{"formula": "Cs2OsCl6", "sg": "Fm-3m", "case": "(110) surface, 10.8 Å film", "xc": "DFT-PBEsol", "surface energy [J/m²]": 0.1}
{"formula": "La2ScTe2S2", "sg": "I4/mmm", "case": "(100) surface, 4.8 Å film", "xc": "DFT (r2SCAN)", "surface energy [J/m²]": 0.5}
{"formula": "Sc-Ir-Al compound Sc2IrAl", "sg": "P4/mmm", "case": "(110) facet, 11.6 Å slab", "xc": "DFT (r2SCAN)", "surface energy [J/m²]": 1.5}
{"formula": "Mn5FeCo6", "sg": "Cmmm", "case": "(010) surface, 17.9 Å film", "xc": "MEAM (force field)", "surface energy [J/m²]": 1.7}